| Compound | Symmetry | Functional | Other spins edge below the valence band top [eV] | Other spins edge above the conduction band bottom [eV] |
|---|---|---|---|---|
| B$_{3}$Ba$_{3}$CrO$_{9}$ | R$\bar{3}$, no. 148 | r2SCAN+U | 0.58 | 0.87 |
| Ba$_{3}$O$_{6}$RhSr | R$\bar{3}$c, no. 167 | DFT-r2SCAN | 0.16 | 2.10 |